First-principles data

Formula  Space group  Case  Theory  Result
ζ′-Au5Sn  -  under biaxial strain of -2.25% in the (0001) plane, other dimensions fixed  DFT-PBE  mean nearest-neighbor separation 2.897 angstrom; shortest Sn–neighbor distance in the first coordination shell 2.914 angstrom; distance from Sn to its farthest first-shell neighbor 2.984 angstrom
Li9P2N  R-3m  under biaxial strain of +3% in the (10-10) plane, other dimensions fixed  DFT-PBEsol  mean nearest-neighbor separation 2.217 angstrom; shortest Li–neighbor distance in the first coordination shell 1.941 angstrom; distance from Li to its farthest first-shell neighbor 2.703 angstrom